DFT results

[PET-OMat-S (machine-learned potential)] tetragonal intermetallic Ba4AgZn [No. 123]: volume per atom = 44 Å³/atom
[MACE-MPA-0 (machine-learned potential)] cubic intermetallic AgCo4Sn [No. 216]: G_H = 45.07 GPa, modulus of elasticity (Hill average) = 122.4 GPa, c11 = 195.8 GPa, c12 = 118.2 GPa, c44 = 49.84 GPa, polycrystalline Poisson's ratio ν (Hill average) = 0.358
[r2SCAN+D3(BJ)] cubic MgO2 (magnesium oxide) [No. 205]: lowest zone-centre optic mode frequency (negative when imaginary) = 227.5 1/cm, average high-frequency dielectric constant = 2.851, polarization-averaged long-wavelength refractive index = 1.688, birefringence (n_e − n_o) = 0.000
[r²SCAN] TlKF2 [R-3m]: volume per atom = 20 Å³/atom
[MACE-MPA-0 (machine-learned potential)] tetragonal intermetallic Ag3CoAl4 [No. 123] (remark: without LO-TO splitting): highest-frequency Γ mode without LO–TO splitting = 335 1/cm
[r²SCAN] orthorhombic BeZn3Se2Te2 [No. 25], under 1.5 GPa (remark: without LO-TO splitting): highest-frequency Γ mode without LO–TO splitting = 487 1/cm
[HSE06] Ti3Cu2 [I4/mmm], at 4 GPa: N(E) within ~0.2 eV of E_F = 0.725 states/eV per atom
[evGW@r2SCAN] RbBe4As3 [P4/mmm], on the lattice of KBe4As3: calculated minimum direct band gap = 1.619 eV
[rMGGAC] trigonal SrBiAsO6 [No. 149], ε_biax = +2.4% in the (0001) plane: calculated energy gap = 2.2 eV
[WC] MgIrCu2 [P4/mmm]: volume per atom = 13 Å³/atom
[r²SCAN] CdMg4S4Se [I-4m2]: formation enthalpy = -1.5 eV per atom
[r²SCAN] trigonal ordered Hg0.375Cd0.625S0.625Se0.375 [No. 156] (remark: doubtful: the gap is so narrow that the bands may be inverted): m_h* (harmonic average over directions) = 0.156 m₀
[r²SCAN] tetragonal intermetallic VMo3Cu4Al4 [No. 107], under 16 GPa: volume per atom = 13 Å³/atom
[PBEsol] LaLu3O6 [Pmn21], +1% biaxial strain in the (100) plane: lowest zone-centre optic mode frequency (negative when imaginary) = 47.71 1/cm, average high-frequency dielectric constant = 5.026, polarization-averaged long-wavelength refractive index = 2.242
[MACE-MPA-0 (machine-learned potential)] orthorhombic ordered Ta0.25Nb0.75 [No. 63]: formation enthalpy = 0.0 eV per atom
[PBEsol] trigonal intermetallic HfZn2 [No. 164]: out-of-plane (c-axis) ρλ product = 26.88 10⁻¹⁶ Ω m²
[WC] tetragonal CaCl2 (calcium chloride) [No. 136]: formation enthalpy = -2.5 eV per atom [experiment: CaCl2 (CaCl2 type, Pnnm): formation enthalpy -796 kJ/mol]
[optB86b-vdW] full-Heusler MnRh2Ti, at the lattice parameters of MnRh2Ga (remark: doubtful): average Fermi velocity = 3.691 10⁵ m/s
[PBEsol] rhombohedral InBSb2 [No. 160]: N(E) within ~0.2 eV of E_F = 0.323 states/eV per atom
[HSE06] tetragonal intermetallic Sc3MgGa2 [No. 123]: calculated energy gap = 0.0 eV
[r²SCAN] cubic intermetallic MgZrIrCo [No. 216]: lowest zone-centre optic mode frequency (negative when imaginary) = 176.2 1/cm
[r²SCAN] LaGaSe2 [P21]: calculated energy gap = 0.9 eV
[AFQMC] orthorhombic InI (indium iodide) [No. 63]: cohesion energy = 2.593 eV per atom [experiment: cohesive energy 2.35 eV per atom]
[HSE06] Cu2In3 [P-3m1], on the lattice of Ni2In3: N(E) within ~0.2 eV of E_F = 0.299 states/eV per atom